Simulation summary

## Ag substituting for one Ti atom at a depth of 5.1 Å in Si/Ti-terminated Ti<sub>5</sub>Si<sub>3</sub>(0001)
rev-vdW-DF2 results
remark: not fully relaxed
height of Ag above the clean surface's top atoms: -5.11 Å
displacement of Ag from the lattice site: 0.11 Å
distance from Ag to the nearest Si: 2.62 Å
distance from Ag to the nearest Ti: 3.06 Å
Bader charge of Ag: -0.57 e
largest displacement of a host atom: 0.20 Å